Compound; Symmetry; Method; Remark; Formation energy [eV per atom]
Bi2Sb2STe5; R3m; DFT-LDA; doubtful: it includes the strain energy of another functional's geometry; -0.20
Ti3ZrSb2P2; P3m1; PET-OMat-S (machine-learned potential); -; -0.96
Sn2Cd2HgTe5; Imm2; DFT-LDA; -; -0.23
InNaMg2Se4; Cm; SG4; -; -0.90
CsLiZnS2; I-4m2; WC; -; -1.18
HgBaNaAs; F-43m; PET-OMAD-S (machine-learned potential); -; -0.62
Bi2Mg4O; I4/mmm; MACE-MPA-0 (machine-learned potential); -; -0.89
AuPdCa2; Amm2; DFT-LDA; doubtful: it includes the strain energy of another functional's geometry; -0.74